- Pt<sub>2</sub>CoAl<sub>2</sub> (space group No. 139): PET-OMat-S (machine-learned potential) C11 170.1 GPa, C12 184.1 GPa, C13 107.3 GPa, C33 328.3 GPa, C44 77.12 GPa
- BaSrRhSi (space group No. 160): PET-OMat-S (machine-learned potential) C11 53.48 GPa, C12 30.18 GPa, C13 0.27 GPa, C33 -0.10 GPa, C44 -0.13 GPa